First-principles data

1. alpha-quartz SiO2 (P3221), As on Si's site next to C on O's site, charge 0, C1 symmetry, local vibrational mode: the 2nd highest of 2, an asymmetric Si-C-As stretch, in a phonon gap: r²SCAN (remark: its lab check passed, but had no case like this; may lie within the host's longitudinal optical band) wave number within the harmonic approximation 910 cm^-1, vibrational frequency in the harmonic approximation with the defect's C labelled as ¹³C rather than ¹²C 886 cm^-1, harmonic wavenumber for ²⁸Si → ³⁰Si substitution at a site 1.85 Å from the C atom of the defect 907 cm^-1
2. Si(100)-(2×1) with coadsorbed NH₂ and H (one pair per dimer, all NH₂ along one edge of the dimer row), gain peak (mostly the bend of NH bonded to two Si) in the infrared difference spectrum (after less before, reacting groups only, field normal to the surface, 20 cm-1 line width) of the step N-H* + SiMe3(NMe2) → N-SiMe3* + HNMe2, 1.2 nm² surface cell: r2SCAN+rVV10 (remark: the product may have lower forms) wave number (harmonic) 1244 cm^-1